Calculated properties

| Crystal | Space group | Case | Theory | Remark | Result |
|---|---|---|---|---|---|
| wurtzite AlN | P63mc | Ti on Al's site next to Zr on Al's site, charge -1, spin 1/2, about Cs symmetry, nucleus: Al with 4 N at 1.84 to 1.90 Å, 3.27 Å from the atom with the most spin, mean of 2 alike | r2SCAN on HSE06 geometries | the ground state is unsure; the isotropic part lacks core polarization | a_iso(²⁷Al) 16.9 MHz; ²⁷Al anisotropic hyperfine constant b (A∥ = a + 2b) 1.05 MHz |
| Si3Ge (P-4m2) with Pb on 6.25% of the Ge sites (7.5×10²⁰ cm⁻³) | - | ordered alloy, periodic array of neutral dopants, at the undoped r2SCAN lattice, no spin-orbit coupling | HSE06 on r2SCAN geometries | not checked against measurements | doped-to-undoped conduction band velocity ratio at the filling level for one electron per dopant, corrected for supercell band folding 1; spectral weight of the unfolded conduction band at the hypothetical EF for n = N_dopant 98 %; site-projected CB weight on Pb (at the filling level for 1 electron/dopant) 2.3 %; CB weight on replaced host atom (undoped, at EF for n = N_dopant) 1.7 % |